Calculated properties

| formula | space group | theory | remark | result |
|---|---|---|---|---|
| LaCuO3 | P21/c | HSE06 hybrid DFT | - | calculated least direct gap 2.70 eV; calculated band gap with spin-orbit coupling 2.67 eV |
| RbZn₄As₂P | P4/mmm, No. 123 | HSE06 hybrid DFT | - | calculated least direct gap 0.59 eV; calculated band gap with spin-orbit coupling 0.52 eV; calculated least direct gap with spin-orbit coupling 0.52 eV |
| Na₃Co(AsO₄)(CO₃) | P2₁, No. 4 | HSE06 hybrid DFT | - | calculated least direct gap 4.59 eV |
| Cs2LiAmI6 | Fm-3m | HSE06 hybrid DFT | - | calculated least direct gap 1.64 eV |
| AgCuHgGeSe4 | I-4 | HSE06 hybrid DFT | - | calculated least direct gap 0.42 eV; calculated band gap with spin-orbit coupling 0.34 eV; calculated least direct gap with spin-orbit coupling 0.34 eV |
| KInF₄ | Pnma, No. 62 | HSE06 hybrid DFT | - | calculated least direct gap 6.76 eV; calculated band gap with spin-orbit coupling 6.74 eV |
| K₂DyTmSe₄ | P2/m, No. 10 | r²SCAN+rVV10 | 4f levels left out | calculated least direct gap 2.25 eV |
| Co₂(AsO₄)Cl | P2₁/m, No. 11 | HSE06 hybrid DFT | - | calculated least direct gap 4.56 eV |
| RbSrZnCl5 | C2/c | HSE06 hybrid DFT | - | calculated least direct gap 6.16 eV; calculated band gap with spin-orbit coupling 6.14 eV |
| HgZrTeO₆ | P3̄1c, No. 163 | HSE06 hybrid DFT | - | calculated least direct gap 3.11 eV; calculated band gap with spin-orbit coupling 2.85 eV; calculated least direct gap with spin-orbit coupling 3.04 eV |
| FrLiCm2O4 | Cmcm | r2SCAN meta-GGA | - | calculated least direct gap 2.89 eV; calculated band gap with spin-orbit coupling 2.37 eV |
| YbYAgS₃ | C2/m, No. 12 | HSE06 hybrid DFT | - | calculated least direct gap 0.84 eV; calculated band gap with spin-orbit coupling 0.36 eV; calculated least direct gap with spin-orbit coupling 0.36 eV |